compound; space group; system; functional; remark; result
CdHg3Se4; I-42m; substitutional iodine impurity at the selenium site (I_Se), sublattice concentration 1/16; DFT (PBEsol); -; computed electronic gap between occupied and empty levels 0.000 eV
Mn3Al9Ga; Cm; dopants close together; r2SCAN meta-GGA; -; "unit-cell parameter a 12.99 Å; cell length b 7.510 Å; lattice parameter c 7.826 Å; closest separation of the Ga atom pair 2.736 Å"
Co2PdNi; P3m1; -; LAK; doubtful: the average over energy may be far from the value at the Fermi level itself, and can even change the other way; density of states within about 0.4 eV of the Fermi energy 0.826 states/eV per atom
TiW2Al5; P4/mmm; neutral aluminum-on-tungsten antisite (Al_W) (next to 12 Al), pure-element reservoirs, 32-atom supercell; N12; doubtful: it includes the strain energy of another functional's geometry; ΔE_f 0.3 eV
Ge4SSe3; -; substitutional tellurium impurity at the selenium site (Te_Se) (site 1 of 2) in a sheet, with 8.33% tellurium; HLE17; -; VBM depth below vacuum 5.6 eV
CaMg2S3; Immm; (010) surface, 8.1 Å film; r2SCAN meta-GGA; -; surface energy per unit area 0.5 J m-2
LiNbO3-type magnesium metatitanate; -; substitutional germanium impurity at the titanium site (Ge_Ti), sublattice concentration 1/8; r2SCAN meta-GGA; -; ΔE_sub 4.8 eV
(110)-oriented CrRuIrGa surface; F-43m; film 10.5 angstroms in thickness; DFT-LDA; not the ground state; work function φ 5.1 eV
In2Al5P3Sb4; R3m; -; optB88-vdW; doubtful: it includes the strain energy of another functional's geometry; formation energy -0.3 eV per atom
(10-10)-oriented PtNi2Al3 surface; P-3m1; film 10.8 angstroms in thickness; HSE06 hybrid DFT; -; work function φ 4.6 eV
Ba2Pt3CuGe4; P-4m2; neutral germanium-on-platinum antisite (Ge_Pt) (5-fold site), simulation box of 30 atoms; DFT-LDA; -; density of states within about 0.4 eV of the Fermi energy 0.486 states/eV per atom
(110)-oriented CaLaAuZn surface; F-43m; film 5.2 angstroms in thickness; r2SCAN meta-GGA; -; surface energy per unit area 0.8 J m-2
Pd3AgZn; C2/m; neutral silver monovacancy (V_Ag), pure-element reservoirs, 30-atom supercell; SevenNet-l3i5 (machine-learned potential); -; ΔE_f 1.4 eV
Pd12Au3Sb; P4/mmm; neutral Sb-on-Pd antisite (site 1 of 5), 32-atom cell, from the pure elements; DFT (PBEsol); doubtful; ΔE_f -1.4 eV
(100)-oriented Ca2MgAsSb surface; Cmc21; film 4.4 angstroms in thickness; HSE12s+SOC; -; electron affinity 2.8 eV
(010)-oriented Sr2Ag2Ge surface; C2/c; film 11.9 angstroms in thickness; SOGGA; doubtful: it includes the strain energy of another functional's geometry; surface energy per unit area 0.8 J m-2
HgIn2PbCl4; C2/m; (010) surface, 8.7 Å film; r2SCAN meta-GGA; -; surface energy per unit area 0.2 J m-2
AgAlO2; P63/mmc; (10-10) surface, 12.5 Å film; r2SCAN meta-GGA; -; surface energy per unit area 1.0 J m-2
(010)-oriented CaAg2ZnF8 surface; C2/m; film 6.9 angstroms in thickness; HSE06 hybrid DFT; -; VBM depth below vacuum 8.7 eV
(010)-oriented MoBiO4 surface; Pnc2; film 8.1 angstroms in thickness; DFT-LDA; -; VBM depth below vacuum 4.8 eV
Nb4Sn3; I4/mmm; neutral Nb vacancy (10-fold site), 35-atom cell, Nb-rich; MACE-MPA-0 (machine-learned potential); -; ΔE_f 2.0 eV
MgCdZn4O6; Pm; neutral oxygen monovacancy (V_O) (site 4 of 6), simulation box of 24 atoms; HISS; -; "computed widest DOS gap near the Fermi level E_F 2.685 eV; computed electronic gap between occupied and empty levels 2.685 eV"
PbBi2S4; R-3m; neutral lead-on-bismuth antisite (Pb_Bi), pure-element reservoirs, 28-atom supercell; PET-OMat-S (machine-learned potential); doubtful: it includes the strain energy of another functional's geometry; ΔE_f 0.1 eV
La2PdCu3Al4; P-4m2; substitutional tin impurity at the aluminum site (Sn_Al) (site 1 of 3), sublattice concentration 1/16; DFT (PBEsol); -; density of states within about 0.4 eV of the Fermi energy 0.640 states/eV per atom
Ca2Zn6Si3; P31m; neutral silicon-on-zinc antisite (Si_Zn) (4-fold site), simulation box of 33 atoms; r2SCAN meta-GGA; -; "mean radial displacement of the defect's first coordination shell (positive outward) -0.018 Å; maximum host-atom displacement 0.117 Å"
NbWS2Se2; Cm; As substituting for S (site 3 of 4), 1 in 8; HSE06+D3(BJ); doubtful: the cell isn't fully relaxed; density of states within about 0.4 eV of the Fermi energy 0.294 states/eV per atom
Hf3Fe; Cmcm; -; SG4; -; density of states within about 0.4 eV of the Fermi energy 1.174 states/eV per atom
CaLa2ThN4; I4/mmm; (100) surface, 12.8 Å film; HSEsol; -; VBM depth below vacuum 3.3 eV
SrInAlTe4; P4/nbm; -; r2SCAN+rVV10; -; formation energy -1.0 eV per atom
CaZn3Ga; I4mm; Pb substituting for Ga, 1 in 5; AM05; doubtful: it includes the strain energy of another functional's geometry; ΔE_sub 0.6 eV
(110)-oriented Ba2IrO6 surface; Fm-3m; film 11.4 angstroms in thickness; r2SCAN meta-GGA; -; surface energy per unit area 0.5 J m-2
MgSc2Au; P4/mmm; -; r2SCAN meta-GGA; -; formation energy -0.5 eV per atom